Computed values

a-InGaZnO₄, Zn atom (bonded to 5 O; 2.40 Å from the defect) at an O vacancy holding two H (charge +2; as one H on metal and a hydroxyl; the missing O was bonded to 1 In and 2 Ga; nearest metals Ga at 1.9 Å, Ga at 2.1 Å, In at 2.3 Å, Zn at 2.9 Å and Zn at 3.1 Å) by LAK on r2SCAN geometries (remark: such values missed their lab check; a learned potential made the glass; includes a lasting rearrangement of the glass) -> quadrupole coupling C_Q of ⁶⁷Zn -17.5 MHz